Calculated properties

DFT (LDA) run on Cr2Mg2O7 [C2/m, #12], (110) surface, 14.8 Å thick (remark: doubtful: it includes the strain energy of another functional's geometry) finished: specific surface energy = 0.93 J/m2